Computed values

single Ne atom on a pristine freestanding 1H-MoSe$_2$ monolayer by transition-state theory on rev-vdW-DF2 on r2SCAN+rVV10 geometries (remark: not checked against measurements; rough, by a factor of ten or more; no tunnelling) => log10 of the crossing frequency in s⁻¹ through a single pore from the gas at 1 bar, 25 °C -110.0, log10 of the crossing frequency in s⁻¹ through a single pore from the gas at 1 bar, 400 °C -45.4
tetragonal (P42/nmc) ZrO2 with Ce on 6.25% of the cation sites, clamped to the polar phase's (111) plane at +2% biaxial strain, in its own lowest orientation, one quasi-random Zr30Ce2O64 cell by PBEsol (remark: the same calculation in r2SCAN+rVV10 missed its lab check; the tetragonal cell is distorted, and is tetragonal only on average) => total energy difference with respect to the Pca2_1 ferroelectric film 7.7 meV per formula unit
(101) surface of α-cristobalite SiO$_2$ bearing 2.4 trimethylsiloxy and 2.4 OH groups per square nanometer, Zr atom (bonded to 4 Cl, and to O of the surface) of intact adsorbed ZrCl4, coverage 0.61 × 10¹⁴ cm⁻² by HSE06 ΔSCF on r2SCAN+rVV10 geometries (remark: not checked against measurements; one of several forms of this termination; less sure for a transition metal in a compound) => ΔBE(Zr 3d5/2) vs. gas-phase ZrCl$_4$ (reference Zr bonded to 4 Cl) -1.46 eV
the gas-phase dissociation TiCl3(OH)⁻ → TiCl3⁻ + OH by ωB97M-V//ωB97X-D3(BJ) (remark: not checked against measurements; unsure, as CCSD(T) disagrees) => 0 K dissociation energy 4.58 eV